[DFT-PBE] Tc2AlSi2 (space group I4/mmm): mass density = 6.89 g/cc, energy relative to competing phases = -3 meV/atom, cohesive energy of the solid = 5.85 eV/atom, Fermi-level density of states = 0.85 per eV per atom
[DFT (r2SCAN)] HfNiS₂ (space group P3m1, No. 156): mass density = 7.48 g/cc, cohesive energy of the solid = 5.55 eV/atom
[DFT (r2SCAN)] FeCaLiN₂ (space group C2/m, No. 12): mass density = 3.17 g/cc, cohesive energy of the solid = 4.24 eV/atom
[DFT (r2SCAN)] GaMgLi₂ (space group Fm3̄m, No. 225): mass density = 2.74 g/cc, energy relative to competing phases = 51 meV/atom, cohesive energy of the solid = 2.13 eV/atom, Fermi-level density of states = 0.29 per eV per atom